Simulation summary

| Formula | Symmetry | System | Functional | Result |
|---|---|---|---|---|
| As5BGa4 | R3m | uniaxial strain ε = +0.5% along [11-20] | PBE0 | theoretical min. direct gap 1.266 eV; E_strain 0.217 meV atom⁻¹; tension-positive uniaxial stress 0.662 GPa |
| ordered Ba0.5Ca0.5Te | P4/mmm | keeping the SrCaTe2 lattice | BLYP | theoretical min. direct gap 1.823 eV |
| Ga3NP2 | P3m1 | - | HISS+SOC | theoretical min. direct gap 0.291 eV |
| In2O8SnTe | Cmmm | under 2 GPa pressure | r²SCANh | theoretical min. direct gap 2.479 eV |